{"formula": "slab model of the orthorhombic Pca21 Hf₀.₅Zr₀.₅O₂ (001) surface (free-standing, 6 cation layers)", "case": "polar axis c, Hf and Zr in alternating planes, 1×2 cell, with 2 OH⁻ on the positive face and 2 H⁺ on the negative face, doped with 1 Ba for Hf and 1 O vacancy per 53 Å² cell, dopants in the outermost cation layer at the positive face", "xc": "LDA on r2SCAN+rVV10 geometries", "remark": "not checked against measurements; includes a lasting rearrangement of the host", "solution energy (taking up rock-salt BaO and giving off monoclinic HfO2) [eV per Ba]": -1.889}